Computed values

Be2Zn2Se3S (space group Cm); DD-r²SCANH; calculated smallest direct gap 4.134 eV